DFT results

compound; symmetry; method; zz component of the V electric-field-gradient tensor in its principal axis system [×10²¹ V/m²]; (Vxx − Vyy)/Vzz at the V site; size of the V NMR quadrupolar coupling CQ [MHz]; maximum vanadium nuclear quadrupole resonance (NQR) frequency [MHz]; zz component of the Sb electric-field-gradient tensor in its principal axis system [×10²¹ V/m²]; (Vxx − Vyy)/Vzz at the Sb site
VPt₆Sb; P4/mmm; r²SCAN; -1.15; 0.00; 1.44; 0.309; 1.24; 0.00